Simulation summary

crystal; case; method; remark; log10 of the Cu(111)/SiOCH uptake rate ratio at 150 °C; log10 of the Cu(111)/SiOCH uptake rate ratio at 250 °C; log10 of the Cu(111)/SiOCH uptake rate ratio at 350 °C
bare Cu(111) versus methylated amorphous SiO2 (SiOCH model) with 2.8 Si-CH3 per nm² and 1.4 OH per nm²; "initial uptake of RuO4 after the inhibitor pyridine (100 Pa; a layer with a one-molecule gap in each cell wherever it stays), precursor partial pressure 10 Pa"; transition-state theory on r2SCAN+rVV10 (no better than guessing on published processes); "this method missed its lab check on sticking probabilities; first steps on ideal surfaces, not a film's selectivity; one patch of a glass that a learned potential made; the slab may have a lower form; this approach missed its lab check on selectivity; uptake on Cu(111) is rough; uptake on SiOCH may be too low"; 13.2; 11.5; 10.2